crystal	case	functional	remark	frozen-atom removal energy (to take neutral HF far away with every atom frozen) [eV]
a-HfO2 dosed with 10.0 HF per nm², starting from the bare surface	recoil ejection of HF from the surface, 1.19 nm² cell, 0 K, initial velocity along the outward normal given to the whole HF unit, which is anchored by 1 F-Hf bond and whose F sits 1.84 Å below the top atom	HSE06 on r2SCAN geometries	not checked against measurements; a learned potential made the glass	1.49